First-principles data

Task: estimate the r²SCAN+rVV10 result for the (0001) surface of Ti2NCl2 in P-3m1.
Answer: E_surf 0.16 J/m^2

Task: estimate the DFT-r2SCAN result for the (011) surface of Sc4HgS2 in Cmcm.
Answer: E_surf 1.20 J/m^2

Task: estimate the DFT-r2SCAN result for the AgV₂O₆(012) surface in P1̄, #2.
Answer: E_surf 0.58 J/m^2

Q: What does r²SCAN+rVV10 give for the (331) surface of Pt2ZnGa in Fm-3m?
A: The E_surf is 1.32 J/m^2.

Task: estimate the DFT-r2SCAN result for the CsCuSe₂(010) surface in Pmmm, #47.
Answer: E_surf 0.23 J/m^2

Q: What does DFT-r2SCAN give for the (1-12) surface of Sr2CaLa2Zr3O12 in P1?
A: The E_surf is 1.20 J/m^2.

Task: estimate the DFT-r2SCAN result for the TiVGeC(0001) surface in P3̄m1, #164.
Answer: E_surf 2.56 J/m^2

Q: What does DFT-r2SCAN give for the PrZnGa(101̄3) surface in P6₃/mmc, #194?
A: The E_surf is 1.13 J/m^2.

Task: estimate the DFT-r2SCAN result for the KBaBP₂O₈(021) surface in Cc, #9.
Answer: E_surf 0.68 J/m^2

Task: estimate the DFT-r2SCAN result for the CaGa₂Se₄(011) surface in Fddd, #70.
Answer: E_surf 0.39 J/m^2

Q: What does r²SCAN+rVV10 give for the (111) surface of Ag3AuTe2 in I4132?
A: The E_surf is 0.55 J/m^2.

Q: What does DFT-r2SCAN give for the (100) surface of La2Bi4O9 in C2 (remark: may be polar)?
A: The E_surf is 0.63 J/m^2.

Q: What does DFT-r2SCAN give for the (111) surface of MnCoB in Fmmm?
A: The E_surf is 2.27 J/m^2.

Q: What does DFT-r2SCAN give for the HoPt₄(011) surface in Imma, #74?
A: The E_surf is 1.82 J/m^2.

Task: estimate the r²SCAN+rVV10 result for the In₂SiTe(211) surface in I4̄2d, #122.
Answer: E_surf 0.67 J/m^2

Q: What does DFT-r2SCAN give for the ZnGa₃ON₃(120) surface in Pmn2₁, #31?
A: The E_surf is 1.68 J/m^2.